Simulation summary

compound; space group; functional; Ag d-band centre (occupied states only) [eV]
AgSnTe2; No. 141; r2SCAN; -4.11